Simulation summary

When Cu4AgNiCo6 (Cm) is calculated with BLYP (remark: doubtful: it includes the strain energy of another functional's geometry), the ΔE_mix vs. Amm2 Co3AgCu2 and Amm2 Co3NiCu2 is 12.72 meV per atom.